Simulation summary

* C12H17N3O3 (P-1): r²SCAN+rVV10 energy of formation -0.20 eV/atom